Simulation summary

At the r²SCAN+rVV10 on rescaled rev-vdW-DF2 geometries level, Mo substituting for one Al atom in the first layer of the Al(111) surface (remark: the same calculation in rev-vdW-DF2 missed its lab check on pure metals) shows a Mo-for-Al substitution energy vs. solid molybdenum and aluminum of -0.24 eV and an impurity segregation energy, E(this site) − E(same site type 4.7 Å deep) of 0.76 eV.
At the PBEsol (partly with r²SCAN force constants) + T-matrix and Boltzmann transport level, the point defect O_C in carbon (space group Fd-3m) (charge q = 0, 2S = 2, n_def = 1×10²⁰ cm⁻³) (remark: the same calculation in r2SCAN missed its lab check; leaves out scattering by the defect's spin or reorientation; from a small supercell, whose images affect the defect strongly) shows a mean defect-induced phonon scattering rate at 4 THz of 0.29 ns⁻¹, a mean defect-induced phonon scattering rate at 6 THz of 1.7 ns⁻¹, a mean defect-induced phonon scattering rate at 8 THz of 7.3 ns⁻¹, a mean defect-induced phonon scattering rate at 12 THz of 160 ns⁻¹, a mean defect-induced phonon scattering rate at 16 THz of 130 ns⁻¹ and a mean defect-induced phonon scattering rate at 24 THz of 99 ns⁻¹.
At the ωB97X-D3(BJ) level, gaseous MnCl3 (name: manganese trichloride) shows a smallest manganese–chlorine internuclear separation (central atom to ligand) of 2.114 Å, a maximum centre-to-ligand Mn–Cl distance of 2.132 Å, a narrowest Cl–Mn–Cl angle of 108 deg and a largest angle subtended at Mn by two Cl atoms of 145 deg.
According to ωB97M-V//ωB97X-D3(BJ), gaseous SeH(NCO) (name: hydrido(isocyanato)selenium) has an energy of the relaxed cation relative to the cation at the neutral geometry of -0.20 eV.
According to ωB97M-V//ωB97X-D3(BJ), the gas-phase dissociation TaCl3(OEt)⁺ → TaCl3 + OEt⁺ (rearranged) (remark: not checked against measurements; a ground state's spin is unsure; spin-contaminated) has a ΔE_diss(0 K) of 4.28 eV.
At the ωB97M-V//ωB97X-D3(BJ) level, gaseous RhCp(CO) (name: carbonyl(cyclopentadienyl)rhodium) (remark: not checked against measurements; a ground state's spin is unsure) shows an ionization energy without geometry relaxation of 6.98 eV, an adiabatic ionization energy of 6.74 eV, a vertical electron affinity of 1.06 eV and an EA (adiabatic) of 1.44 eV.
According to ωB97M-V/SMD//B3LYP-D4, the cleavage of the Si–Ge bond by aqueous HF2⁻ in the SiF3-GeH3 cluster model of SiGe (explicit solvation by 3 further H2O, 1 mol dm⁻³ etchant, by an associative mechanism) (remark: this method missed its lab check; a structure keeps a stray imaginary mode) has a Gibbs energy ΔG of the post-reactive complex relative to the reactants at infinite separation (25 °C) of -145.5 kJ mol⁻¹.
At the PBEsol on HSE06 geometries level, the Va_O-Hf_Si complex in quartz (silicon(IV) oxide) (space group P3221) (charge +1, spin 1/2, about C1 symmetry, nucleus: O with 2 Si at 1.59 to 1.64 Å, 1.59 Å from the atom with the most spin) (remark: this charge is never the stable one) shows a Fermi contact hyperfine coupling a_iso of ¹⁷O of -50.2 MHz, an anisotropic part b of the ¹⁷O hyperfine interaction (A∥ = a_iso + 2b) of -9.83 MHz, an e²qQ/h for ¹⁷O of -4.80 MHz and an atomic spin population (Voronoi partitioning) of 0.068 electrons.
According to rev-vdW-DF2, the reaction SiHI3* → SiHI2* + I* on Co/Si-terminated CoSi(100) (remark: this method missed its lab check; an adsorbate has partly split; the barrier may be too low, as DFT didn't follow the whole path; it probably has a faster way to split) has an activation barrier relative to the adsorbed reactant of 0.26 eV.
According to ωB97M-V/SMD//B3LYP-D4 with no outer waters, Ca(H2O)9²⁺ + F⁻ = CaF(H2O)7⁺ + 2 H2O (aqueous) (remark: this method missed its lab check; the method's mean absolute error on like measurements is 8.1 log units) has a log10 of the association constant at 25 °C of 14.9 and a standard reaction free energy ΔG° at 25 °C of -84.9 kJ mol⁻¹.
According to RPBE//r²SCAN+rVV10, the removal of one surface atom as Mo(g) on initially unpassivated molybdenum (110) surface with hydrogen adsorbed to an areal density of 1.2 atoms/nm² (0.84 nm² supercell) (remark: not checked against measurements; an upper bound) has an E_removal (easiest site found, any ligands from the surface) of 6.98 eV.
According to scalar-relativistic r²SCAN, a single gas-phase pair of neutral V and Nb atoms (lowest state found, classical two-body scattering using the repulsive portion of V(R), COM collision energy) (remark: not checked against measurements) has an elastic momentum-transfer cross section Q_m at 100 eV of 3.58 Å², an elastic momentum-transfer cross section Q_m at 300 eV of 2.35 Å², an elastic momentum-transfer cross section Q_m at 1000 eV of 1.33 Å² and an elastic momentum-transfer cross section Q_m at 3000 eV of 0.670 Å².